Bi2Zr6O15 (space group P-1) by r²SCAN → ρ 6.67 g/cm³, E_compound − E_competing phases 23 meV/atom, cohesion energy 6.72 eV per atom
ScHf3N4 (space group Pm-3m) by r²SCAN → shear elastic modulus 185 GPa, modulus of elasticity 451 GPa